{"formula": "amorphous Si3N4 with 4.3 NH2 and 4.3 NH per nm²", "case": "reaction N-H* + Hf(NMe2)4 → N-Hf(NMe2)3* + HNMe2 (Hf(NMe2)4 = tetrakis(dimethylamido)hafnium) at a full inhibitor layer of 1,2-ethanedithiol (bound by ethanedithiol + NH2* → C2H5S2* + NH3; 3.4 per nm²), less one molecule per cell,, 1.16 nm² cell", "xc": "optB88-vdW//r²SCAN+rVV10", "remark": "not checked against measurements; its edge-sharing tetrahedra may be unusually reactive; one patch of a glass that a learned potential made; the reference layer relaxed to a lower form; the slab has a lower form", "transition-state energy (relative to the separated reactants) [eV]": 0.93, "activation barrier (from the adsorbed state) [eV]": 2.10, "shift of the transition-state energy by the inhibitor (inhibited less uninhibited surface, each at its best site) [eV]": 1.87, "reaction energy (from the separated reactants to the adsorbed products) [eV]": -0.37, "reaction energy (from the separated reactants to the separated products) [eV]": 0.02}
{"formula": "pristine W(110)", "case": "(diisopropylamino)silane adsorbed on a full inhibitor layer of butanethiol (bound by BuSH → C4H9S* + ½ H2; 6.1 per nm²), less one molecule per cell,, in-plane cell area 1.48 nm²", "xc": "rev-vdW-DF2//r²SCAN+rVV10", "remark": "not checked against measurements; the reference layer relaxed to a lower form", "molecular adsorption energy (negative if bound) [eV]": -0.46}
{"formula": "bare TiN(100) slab", "case": "reaction [C6H6N]* + Mo(MeCp)(CO)2(NO) → [C6H6N]Mo(MeCp)(CO)(NO)* + CO (Mo(MeCp)(CO)2(NO) = dicarbonyl(methylcyclopentadienyl)(nitrosyl)molybdenum) at a full inhibitor layer of aniline (bound by aniline → C6H6N* + ½ H2; 4.5 per nm²), less one molecule per cell,, in-plane cell area 1.78 nm²", "xc": "optB88-vdW//r²SCAN+rVV10", "remark": "not checked against measurements; from a constrained structure, not a true saddle", "transition-state energy (relative to the separated reactants) [eV]": 0.73}
{"formula": "pristine Cu(111)", "case": "reaction [C5H4N]* + HfCp2Me2 → Me* + [C5H4N]Hf(C5H5)2Me* (HfCp2Me2 = bis(cyclopentadienyl)dimethylhafnium) at a full inhibitor layer of pyridine (bound by pyridine → C5H4N* + ½ H2; 4.7 per nm²), less one molecule per cell,, A = 1.48 nm², P = 10 Pa", "xc": "transition-state theory on rev-vdW-DF2//r²SCAN+rVV10", "remark": "not checked against measurements; an unconfirmed saddle; with estimated vibrations", "log10 of the rate constant of the reaction from the adsorbed state in s⁻¹ (250 °C)": -12.6}
{"formula": "a-HfO₂ slab with 6.7 surface OH per nm²", "case": "reaction O-H* + Hf(NEtMe)4 → O-Hf(NEtMe)3* + HNEtMe (Hf(NEtMe)4 = tetrakis(ethylmethylamido)hafnium) at a full inhibitor layer of ethanol (bound by EtOH + OH* → C2H5O* + H2O; 5.9 per nm²), A = 1.19 nm², P = 10 Pa", "xc": "transition-state theory on ωB97M-V//r²SCAN+rVV10", "remark": "not checked against measurements; a lower path may exist; crowded by its periodic images; from a constrained structure, not a true saddle; one patch of a glass that a learned potential made; with estimated vibrations", "log10 of the rate constant of the reaction from the adsorbed state in s⁻¹ (250 °C)": -38.6}
{"formula": "bare Ru(0001)", "case": "reaction Hf(NMe2)4 → C8H23HfN4* + H* (by C-H scission; Hf(NMe2)4 = tetrakis(dimethylamido)hafnium) at a full inhibitor layer of pentanenitrile (bound by BuCN → C5H8N* + ½ H2; 2.5 per nm²), less one molecule per cell,, 1.57 nm² cell, gas at 10 Pa", "xc": "transition-state theory on rev-vdW-DF2//r²SCAN+rVV10", "remark": "not checked against measurements; a higher saddle may lie on the way; an unconfirmed saddle; no path to this product was searched; with estimated vibrations", "log10 of the reverse rate constant in s⁻¹ (250 °C)": 7.5}
{"formula": "native-oxide model for ruthenium consisting of a disordered RuO₂ layer on Ru(0001) with 3.8 OH per square nanometre", "case": "tetrakis(dimethylamido)titanium adsorbed, in-plane cell area 1.57 nm²", "xc": "transition-state theory on optB88-vdW//r²SCAN+rVV10", "remark": "not checked against measurements; includes a change of the surface's moments; includes a rearrangement of the surface; its electronic state is in doubt; one patch of a glass that a learned potential made", "Arrhenius activation energy of molecular desorption (250 °C) [eV]": 2.85, "log10 of the rate constant of molecular desorption in s⁻¹ (150 °C)": -10.5, "log10 of the rate constant of molecular desorption in s⁻¹ (250 °C)": -4.0, "log10 of the rate constant of molecular desorption in s⁻¹ (350 °C)": 0.4, "log10 of the rate constant of molecular desorption in s⁻¹ (450 °C)": 3.5}
{"formula": "bare TaN(100) (cubic, distorted)", "case": "reaction HfCp(NMe2)3 → C11H22HfN3* + H* (by C-H scission, on the surface's metal atoms; HfCp(NMe2)3 = (cyclopentadienyl)tris(dimethylamido)hafnium), in-plane cell area 1.54 nm²", "xc": "r²SCAN+rVV10", "remark": "this method missed its lab check on barriers; a structure isn't fully relaxed; includes a rearrangement of the surface; the ideal slab's distortion is peculiar to this cell", "activation barrier (from the adsorbed state) [eV]": 1.13}
{"formula": "amorphous Ta₂O₅ (4.7 OH/nm²) after O-H* + RuCpEt(CO)2 → O-Ru(C₅H₅)(CO)₂* + C₂H₆", "case": "reaction Ru(C5H5)(CO)2* + H2 → RuH(C5H5)(CO)2* + H* (with that H on an atom that held the fragment, and then RuC7H6O2 leaves to the gas), A = 1.27 nm², P = 10 Pa", "xc": "transition-state theory on r²SCAN+rVV10", "remark": "not checked against measurements; an upper limit; one patch of a glass that a learned potential made; the slab has a lower form", "log10 of the net rate per site in s⁻¹, ignoring competing reactions (150 °C)": -11.6, "log10 of the net rate per site in s⁻¹, ignoring competing reactions (250 °C)": -8.7, "log10 of the net rate per site in s⁻¹, ignoring competing reactions (350 °C)": -6.7, "log10 of the net rate per site in s⁻¹, ignoring competing reactions (450 °C)": -5.3}
{"formula": "Si(100)-(2×1), with one NH2 and one H on each dimer, and every NH2 on the same side of the row", "case": "reaction Ru(tmm)(CO)3 → Ru(tmm)(CO)2* + CO (Ru(tmm)(CO)3 = tricarbonyl(trimethylenemethane)ruthenium), 1.18 nm² cell, gas at 10 Pa", "xc": "transition-state theory on optB88-vdW//r²SCAN+rVV10", "remark": "r2SCAN+rVV10 missed its lab check on sticking probabilities", "Arrhenius activation energy of the reaction from the adsorbed state (250 °C) [eV]": 1.60, "log10 of the rate constant of the reaction from the adsorbed state in s⁻¹ (250 °C)": -2.3, "log10 of the reverse rate constant in s⁻¹ (250 °C)": 4.7, "log10 of the reaction probability per collision (250 °C)": -14.3}
{"formula": "amorphous SiO2 with 4.1 OH per nm²", "case": "reaction O-H* + Mo(MeCp)(CO)2(NO) → O-Mo(CO)2(NO)* + MeCpH (Mo(MeCp)(CO)2(NO) = dicarbonyl(methylcyclopentadienyl)(nitrosyl)molybdenum) at a full inhibitor layer of (dimethylamino)trimethylsilane (bound by SiMe3(NMe2) + H* → SiC3H9* + C2H7N; 2.8 per nm²), less one molecule per cell,, 1.45 nm² cell", "xc": "r²SCAN+rVV10", "remark": "not checked against measurements; one patch of a glass that a learned potential made; the slab has a lower form", "reaction energy (from the separated reactants to the separated products) [eV]": 0.84}
{"formula": "pristine Mo(110)", "case": "inhibitor layer of 1-hexene (bound by BuCHCH2 → BuCHCH2*), in-plane cell area 1.54 nm²", "xc": "rev-vdW-DF2//r²SCAN+rVV10", "remark": "r2SCAN+rVV10 missed its lab check on layers' densities and losses; another form of the layer is likelier", "reaction energy per added molecule (from 0 to 0.7 per nm²) [eV]": -2.12}